At the DFT (r2SCAN) level, CaNi5In7 in Imm2, no. 44 shows an ωp of 3.31 eV, an rms Fermi velocity ⟨v_F²⟩^(1/2) of 3.54 ×10⁵ m/s, a bulk resistivity × electron mean free path of 17.9 ×10⁻¹⁶ Ω m², a minimum plasma frequency of 2.95 eV, a Drude plasma energy (maximum over directions) of 3.66 eV and a resistivity–mean free path product along the best axis of 16.4 ×10⁻¹⁶ Ω m².
At the DFT (r2SCAN) level, MgRhCuAu in Pmmm, no. 47 shows an ωp of 5.43 eV, an rms Fermi velocity ⟨v_F²⟩^(1/2) of 5.36 ×10⁵ m/s, a bulk resistivity × electron mean free path of 10.1 ×10⁻¹⁶ Ω m², a minimum plasma frequency of 4.99 eV, a Drude plasma energy (maximum over directions) of 5.90 eV and a resistivity–mean free path product along the best axis of 9.84 ×10⁻¹⁶ Ω m².
According to DFT (r2SCAN), BaIr2Al9 in P6/mmm has an ωp of 3.27 eV, an rms Fermi velocity ⟨v_F²⟩^(1/2) of 8.00 ×10⁵ m/s, a bulk resistivity × electron mean free path of 37.5 ×10⁻¹⁶ Ω m², a minimum plasma frequency of 2.78 eV, a Drude plasma energy (maximum over directions) of 4.07 eV and a resistivity–mean free path product along the best axis of 26.0 ×10⁻¹⁶ Ω m².
According to DFT (r2SCAN), Ca7Pt2Au2 in Imm2, no. 44 has an ωp of 3.10 eV, an rms Fermi velocity ⟨v_F²⟩^(1/2) of 4.95 ×10⁵ m/s, a bulk resistivity × electron mean free path of 26.3 ×10⁻¹⁶ Ω m², a minimum plasma frequency of 3.05 eV, a Drude plasma energy (maximum over directions) of 3.18 eV and a resistivity–mean free path product along the best axis of 25.2 ×10⁻¹⁶ Ω m².
At the DFT (r2SCAN) level, VPd2 in Immm, no. 71 shows an ωp of 3.68 eV, an rms Fermi velocity ⟨v_F²⟩^(1/2) of 3.46 ×10⁵ m/s, a bulk resistivity × electron mean free path of 14.0 ×10⁻¹⁶ Ω m², a minimum plasma frequency of 3.21 eV, a Drude plasma energy (maximum over directions) of 4.11 eV and a resistivity–mean free path product along the best axis of 13.1 ×10⁻¹⁶ Ω m².
According to DFT (r2SCAN), Mg4PtAg2 in R-3m, no. 166 has an ωp of 5.73 eV, an rms Fermi velocity ⟨v_F²⟩^(1/2) of 8.38 ×10⁵ m/s, a bulk resistivity × electron mean free path of 13.5 ×10⁻¹⁶ Ω m², a minimum plasma frequency of 4.88 eV, a Drude plasma energy (maximum over directions) of 6.11 eV and a resistivity–mean free path product along the best axis of 12.3 ×10⁻¹⁶ Ω m².
According to r2SCAN+rVV10, CuSbSe2 in Pm has an ωp of 0.41 eV, an rms Fermi velocity ⟨v_F²⟩^(1/2) of 2.91 ×10⁵ m/s, a minimum plasma frequency of 0.27 eV, a Drude plasma energy (maximum over directions) of 0.50 eV and a resistivity–mean free path product along the best axis of 663 ×10⁻¹⁶ Ω m².
According to DFT (r2SCAN), CeNiSn in P6_3/mmc, no. 194 has an ωp of 2.75 eV, an rms Fermi velocity ⟨v_F²⟩^(1/2) of 2.58 ×10⁵ m/s, a bulk resistivity × electron mean free path of 18.3 ×10⁻¹⁶ Ω m², a minimum plasma frequency of 2.14 eV, a Drude plasma energy (maximum over directions) of 3.66 eV and a resistivity–mean free path product along the best axis of 9.73 ×10⁻¹⁶ Ω m².
According to DFT (r2SCAN), ordered Hf0.5Zr0.5Pd2Al in P-6m2, no. 187 has an ωp of 4.49 eV, an rms Fermi velocity ⟨v_F²⟩^(1/2) of 4.46 ×10⁵ m/s, a bulk resistivity × electron mean free path of 12.1 ×10⁻¹⁶ Ω m², a minimum plasma frequency of 3.51 eV, a Drude plasma energy (maximum over directions) of 4.90 eV and a resistivity–mean free path product along the best axis of 10.4 ×10⁻¹⁶ Ω m².
At the DFT (r2SCAN) level, NbIr4Al5 in P4/mmm shows an ωp of 4.14 eV, an rms Fermi velocity ⟨v_F²⟩^(1/2) of 7.05 ×10⁵ m/s, a bulk resistivity × electron mean free path of 21.8 ×10⁻¹⁶ Ω m², a minimum plasma frequency of 3.95 eV, a Drude plasma energy (maximum over directions) of 4.24 eV and a resistivity–mean free path product along the best axis of 20.4 ×10⁻¹⁶ Ω m².
At the DFT (r2SCAN) level, AgIn5Ga4 in P4/mmm shows an ωp of 8.74 eV, an rms Fermi velocity ⟨v_F²⟩^(1/2) of 12.9 ×10⁵ m/s, a bulk resistivity × electron mean free path of 8.85 ×10⁻¹⁶ Ω m², a minimum plasma frequency of 7.45 eV, a Drude plasma energy (maximum over directions) of 9.32 eV and a resistivity–mean free path product along the best axis of 8.01 ×10⁻¹⁶ Ω m².
According to r2SCAN+rVV10, SrAgMnTe3 in P2_1/m, no. 11 has an ωp of 1.46 eV, an rms Fermi velocity ⟨v_F²⟩^(1/2) of 2.19 ×10⁵ m/s, a bulk resistivity × electron mean free path of 55.0 ×10⁻¹⁶ Ω m², a minimum plasma frequency of 1.41 eV, a Drude plasma energy (maximum over directions) of 1.49 eV and a resistivity–mean free path product along the best axis of 49.6 ×10⁻¹⁶ Ω m².
At the DFT (r2SCAN) level, Y2Ti4Al3N3 in C2/c, no. 15 shows an ωp of 2.36 eV, an rms Fermi velocity ⟨v_F²⟩^(1/2) of 2.51 ×10⁵ m/s, a bulk resistivity × electron mean free path of 23.6 ×10⁻¹⁶ Ω m², a minimum plasma frequency of 1.65 eV, a Drude plasma energy (maximum over directions) of 2.84 eV and a resistivity–mean free path product along the best axis of 17.4 ×10⁻¹⁶ Ω m².
At the DFT (r2SCAN) level, La2Mg2Al15 in R-3m, no. 166 shows an ωp of 4.91 eV, an rms Fermi velocity ⟨v_F²⟩^(1/2) of 6.29 ×10⁵ m/s, a bulk resistivity × electron mean free path of 13.7 ×10⁻¹⁶ Ω m², a minimum plasma frequency of 4.42 eV, a Drude plasma energy (maximum over directions) of 5.78 eV and a resistivity–mean free path product along the best axis of 10.2 ×10⁻¹⁶ Ω m².
At the DFT (r2SCAN) level, ordered Ba0.5Ca0.5PtGa2 in Amm2, no. 38 shows an ωp of 3.87 eV, an rms Fermi velocity ⟨v_F²⟩^(1/2) of 5.38 ×10⁵ m/s, a bulk resistivity × electron mean free path of 19.2 ×10⁻¹⁶ Ω m², a minimum plasma frequency of 3.58 eV, a Drude plasma energy (maximum over directions) of 4.29 eV and a resistivity–mean free path product along the best axis of 15.9 ×10⁻¹⁶ Ω m².
According to DFT (r2SCAN), In12Ga3Sn in Pmmm, no. 47 has an ωp of 8.80 eV, an rms Fermi velocity ⟨v_F²⟩^(1/2) of 13.4 ×10⁵ m/s, a bulk resistivity × electron mean free path of 8.98 ×10⁻¹⁶ Ω m², a minimum plasma frequency of 8.70 eV, a Drude plasma energy (maximum over directions) of 8.96 eV and a resistivity–mean free path product along the best axis of 8.74 ×10⁻¹⁶ Ω m².